1. interstitial Re in amorphous WSi2, initially placed in the largest voids and relaxed, averaged over sites: RPBE on r2SCAN geometries (remark: the same calculation in r2SCAN missed its lab check; a learned potential made the glass; other atoms move most in some hops; single hops understate the barrier to diffusion) E_m of the easiest single hop 1.54 eV, solution energy at the transition state of the lowest-barrier hop (bulk Re reference) 1.03 eV